## Ni4AuCuSn2 [Amm2]
r2SCAN results
formation enthalpy: 0.0 eV per atom

## In2NSb [Pmc21]
MACE-MPA-0 (machine-learned potential) results
formation enthalpy: 0.1 eV per atom

## ScZn2Sb [I4/mmm]
mBEEF results
formation enthalpy: -0.3 eV per atom

## VRe [Pm-3m]
BEEF-vdW results
formation enthalpy: -0.4 eV per atom

## Mg3Hg3S4Se2 [P4mm]
PET-OMat-S (machine-learned potential) results
formation enthalpy: -0.6 eV per atom

## SrHfP2 [R-3m]
r2SCAN results
a: 3.908 Å
c: 20.62 Å
density ρ: 5.992 g cm⁻³
average distance from each atom to its closest neighbor: 2.759 Å

## Cu2SiSe3 [Cmc21]
HSE06 results
computed energy band gap: 1.7 eV

## Sr2CaSbBr3 [P4/mmm]
PBEsol results
electron band mass: 0.38 m0

## MgAl2Se4 [P-42m]
LDA results
formation enthalpy: -1.0 eV per atom

## Zr2TiS3H3Br3 [Cm]
r²SCAN+D3(BJ) results
volume: 17 Å3/atom

## CuNiO2 [C2/m]
PBEsol+SOC results
net magnetic moment μ: 0.2 μB/atom

## SnGeSi6 [Pm]
PET-MAD-S 1.6 (machine-learned potential) results
highest zone-center phonon frequency of the computed cell: 496.0 cm-1
ΔE_mix vs. Pmm2 GeSi3 and Pmm2 SnSi3: 7.931 meV/atom

## SrCuGe [P63/mmc], +1.6% biaxial strain in the (11-20) plane, other dimensions held
HSE06 results
remark: without LO-TO splitting
ω_max(Γ): 204 cm-1

## CsIBr6 [R-3m]
SevenNet-l3i5 (machine-learned potential) results
elastic constant C44: 4.96 GPa
Hill-averaged Poisson ratio: 0.310
longitudinal sound velocity vl (polycrystalline): 1.771 km s⁻¹
polycrystalline shear wave velocity: 0.929 km s⁻¹
Debye temperature from elastic constants: 87.84 K

## Nb2RuAg [P4/mmm]
PBEsol+DMFT results
max. long-lived d moment (PM state): 0.125 μB
largest instantaneous d-shell moment m_inst: 1.743 μB
mass enhancement m*/m: 1.144

## SnGeS4 [P21]
PET-MAD-S 1.6 (machine-learned potential) results
compression modulus: 18 GPa